CsGeO6Cl (P312), +0.8% uniaxial strain along [11-20] / r2SCAN meta-GGA (remark: doubtful) / m$_h$* (harmonic average over directions): 5.613 mₑ
Hf4N3 (R-3m), +3% biaxial strain in the (0001) plane / r2SCAN meta-GGA / V/N: 13.7 Å³ per atom
ZrNCl (P4/nmm) / DFT (PBEsol) / mass per unit volume: 4.599 g/cm^3 / ⟨d$_{NN}$⟩: 2.402 angstrom / lattice parameter along the a axis: 3.645 angstrom / c: 7.648 angstrom / mean bond length between the Zr site and its 4 nearest neighbours: 2.095 angstrom
K3AuSn4 (Pmmn) / vdW-DF2 / calculated direct gap E$_g$,dir: 0.735 eV
CaPtInSn (Cmc2$_1$), pressurized to 2 GPa / r2SCAN meta-GGA / Debye temperature from elastic constants: 255.4 K
FeNi$_2$B (Pnma), +0.5% isotropic strain within the (001) plane / DFT-LDA / calculated bandgap energy: 0.00 eV
FePdAs (P4/nmm) / rVV10 / elastic stiffness coefficient c$_{13}$: 126.5 GPa / elastic stiffness coefficient c$_{33}$: 223.5 GPa / elastic stiffness coefficient c$_{44}$: 17.73 GPa / highest spin moment of any atom: 1.205 μB / ν (Hill average): 0.408 / polycrystalline P-wave velocity: 4.558 km/s
Mg$_4$Sb$_2$N (I4/mmm) / TM / V/N: 19.0 Å³ per atom
LaCoPtSi$_2$ (P4/nmm) / HSE03 / electronic density of states near the Fermi level (within about 0.2 eV): 0.439 states/eV per atom / spin polarisation in the vicinity of the Fermi level: -7.15 % / highest spin moment of any atom: 1.075 μB
SrEu$_3$Mg$_4$ (P4/mmm) / HISS / magnetic moment: 2.84 μB/atom
KIrS$_2$ (R-3m) / r2SCAN meta-GGA / calculated direct gap E$_g$,dir: 1.643 eV
dilead silicate (Pnma), pressurized to 7.5 GPa / r2SCAN meta-GGA / calculated direct gap E$_g$,dir: 3.514 eV
Sr$_5$Ag (P4/mmm), -1% isotropic strain within the (100) plane / DFT (PBEsol) / calculated bandgap energy: 0.00 eV
MoCr$_4$In (F-43m) / optPBE-vdW / V/N: 13.7 Å³ per atom
Al$_2$Au$_2$Sn (P3m1) / DFT (PBEsol) / formation enthalpy: -0.07 eV atom⁻¹
BaSrRhGe (R3m), -2% isotropic strain within the (0001) plane / optB88-vdW / calculated bandgap energy: 0.00 eV
Mn2Ti2CSi2 (I4/mmm), on the lattice of Mn2Zr2CSi2 / DFT-LDA / electronic density of states near the Fermi level (within about 0.2 eV): 0.834 states/eV per atom / spin polarisation in the vicinity of the Fermi level: -8.39 % / highest spin moment of any atom: 1.014 μB
Mg$_2$Sc$_6$N (Fm-3m) / PET-MAD-S 1.6 (machine-learned potential) / lowest optical-branch frequency at the BZ center (negative for an imaginary mode): 124.1 cm^-1
SnGeO4 (Cmmm) / DFT-LDA / calculated direct gap E$_g$,dir: 0.957 eV
Ti$_3$NiS$_6$ (R-3) / rSCAN / calculated bandgap energy: 0.00 eV [experiment: Ni0.3333TiS2 (alloy): band gap = 0 eV (a metal, no gap)]
PdCu$_2$Te$_6$ (P-31m) / DFT (PBEsol) / electronic density of states near the Fermi level (within about 0.2 eV): 0.520 states/eV per atom
2H-tungsten(IV) telluride (P6$_3$/mmc), under uniaxial strain of -1.5% in the [11-20] direction / MN12-SX / calculated direct gap E$_g$,dir: 1.421 eV / optical transition energy (median): 4.080 eV
HfWTi3C5 (R3m), at 6 GPa / AM05 / electronic density of states near the Fermi level (within about 0.2 eV): 0.253 states/eV per atom
Ti$_6$MgS$_2$ (P-62m) / DFT (PBEsol) / electronic density of states near the Fermi level (within about 0.2 eV): 0.600 states/eV per atom
Pb2Sn6Se7S (Cm) / PBEsol0 / calculated bandgap energy: 1.43 eV
Mn$_2$Fe$_4$SiGe (P4/mmm) / SevenNet-0 (machine-learned potential) (remark: without LO-TO splitting) / highest Γ-point phonon frequency: 317 cm^-1
ZnSc2GeO6 (P4/mmm) / r2SCAN meta-GGA / formation enthalpy: -2.13 eV atom⁻¹
RhCo$_7$ (Fm-3m), +4.5% isotropic strain within the (001) plane / PET-OMat-S (machine-learned potential) / V/N: 11.7 Å³ per atom
Ag2CuPO4 (P1) / HSE06 hybrid DFT / calculated direct gap E$_g$,dir: 2.202 eV / m$_h$* (harmonic average over directions): 2.453 mₑ
SnZrGe$_2$O$_8$ (P-42m) / TASK (remark: doubtful) / m$_h$* (harmonic average over directions): 1.587 mₑ
TaNbTe (P4mm) / rVV10 / lowest optical-branch frequency at the BZ center (negative for an imaginary mode): 31.99 cm^-1
Nb2P3 (Cmcm) / r2SCAN meta-GGA / formation enthalpy: -0.57 eV atom⁻¹